* TlMo₂O₂Cl₇ (space group Pmmn), neutral vacant Cl site (site 1 of 3), 24-atom cell: r²SCAN+rVV10 net spin moment of the cell 3 μB, largest spin moment on one atom 0.825 μB
* LaCu₂Sb₂Se₂O₄ (space group I4/mmm), Co at the Cu position, 1 in 8: HSE12 net spin moment of the cell 2.253 μB, largest spin moment on one atom 2.488 μB
* Fe₂MnSnN (space group P4/mmm), Ga at the Sn position, 12.5% Ga: r²SCAN net spin moment of the cell 64.59 μB, largest spin moment on one atom 3.244 μB
* SrLaAgSTe₂ (space group Cmcm), Bi at the Te position, 1 in 12: mBEEF (remark: doubtful) net spin moment of the cell 0.997 μB, largest spin moment on one atom 0.235 μB